Simulation summary

Compound  Symmetry  System  Theory  Remark  Result
Ru6TiSc5  #65  neutral Ru-site vacancy (next to 6 Ru, 6 Sc and 2 Ti), calculated in a cell of 36 atoms  HSE06 hybrid DFT  -  density of states within about 0.4 eV of the Fermi level 0.479 states/eV per atom
ordered Cd0.5Hg0.5Te  -  (001)-cut slab, thickness t ≈ 12 Å (ordered-cell indices), S substitution at the outermost Te sites  DFT (PBEsol)  -  electron affinity 4.45 eV
GaMn6ScGe5  #187  neutral Ge-site vacancy (site 1 of 4), 39-atom supercell, referenced to the pure elements  HSE06 hybrid DFT  doubtful: it includes the strain energy of another functional's geometry  formation energy 1.25 eV
Sn3Ba2O8  #12  (110) slab, 17.1 Å thick layer  DFT-LDA  -  electron affinity 3.23 eV
InZnZr2  #47  (110) slab, 5.0 Å thick layer  r2SCAN meta-GGA  -  density of states within about 0.2 eV of the Fermi level 1.119 states/eV per atom
MgZnO2  P4/nmm  (100) surface, 4.5 Å film  DFT-LDA  doubtful: it includes the strain energy of another functional's geometry  surface energy 2.33 J/m2
B-Ta2O5  -  (001) slab, 8.0 Å thick layer  MS2  doubtful: it includes the strain energy of another functional's geometry  surface energy 1.59 J/m2
Zr4CN  #109  -  HSE06 hybrid DFT  -  density of states within about 0.4 eV of the Fermi level 0.433 states/eV per atom
Cu13Au2  #2  Li dopant on an Au site, substitution level 1/4  SOGGA  -  density of states within about 0.4 eV of the Fermi level 0.300 states/eV per atom
MnCr2Ti  #216  neutral Mn-on-Cr antisite (next to 4 Cr and 4 Mn), 32-atom supercell, referenced to the pure elements  r2SCAN meta-GGA  -  formation energy 0.10 eV
VHf4N4  #87  (110) slab, 19.5 Å thick layer  r2SCAN meta-GGA  -  density of states within about 0.2 eV of the Fermi level 0.401 states/eV per atom
Sc3NiZn2  P4/mmm  (110) surface, 9.1 Å film  SG4  doubtful: it includes the strain energy of another functional's geometry  surface energy 1.48 J/m2
Ta2Nb  I4/mmm  neutral O interstitial, 27-atom cell, Nb-rich  HSE06 hybrid DFT  doubtful: it includes the strain energy of another functional's geometry  formation energy -4.33 eV
InGaAs2  P-4m2  (100) surface, 18.7 Å film  mBEEF  -  ionization potential 5.17 eV
CsTaCl6  C2/m  -  DFT (PBEsol)  -  theoretical band gap 2.68 eV
Zn2Rh4MgGe  #123  neutral Zn-on-Rh antisite, 32-atom supercell, referenced to the pure elements  r2SCAN meta-GGA  -  formation energy 0.88 eV
CoRuTiGe  #216  (110) slab, 6.3 Å thick layer  HSE06 hybrid DFT  -  density of states within about 0.2 eV of the Fermi level 0.224 states/eV per atom; spin polarisation near the Fermi level 15.06 %; largest spin moment on one atom 1.641 μB
Hf5Sb3  #69  -  optPBE-vdW  -  density of states within about 0.4 eV of the Fermi level 0.487 states/eV per atom
In3Pd2Sc3  #189  (10-10) slab, 6.4 Å thick layer  HISS  -  density of states within about 0.2 eV of the Fermi level 0.576 states/eV per atom
Bi6TeO12  #148  Zr dopant on a Bi site, substitution level 1/12  r2SCAN meta-GGA  -  substitution energy -5.52 eV
Pt3Cr  #139  Co dopant on a Pt site (site 1 of 2), substitution level 1/24  r2SCAN meta-GGA  -  density of states within about 0.4 eV of the Fermi level 0.952 states/eV per atom; spin polarisation near the Fermi level -3.36 %; net spin moment of the cell 3.777 μB; largest spin moment on one atom 3.238 μB
Pt3Se4Te2  #146  Br dopant on a Te site (site 2 of 2), substitution level 1/8  r2SCAN+D3(BJ)  -  density of states within about 0.4 eV of the Fermi level 0.319 states/eV per atom
VTaO5  #62  -  MS0  doubtful: it includes the strain energy of another functional's geometry  formation energy -2.75 eV/atom
Ag2RhZr  #139  (100) slab, 5.7 Å thick layer  SG4  -  density of states within about 0.2 eV of the Fermi level 0.687 states/eV per atom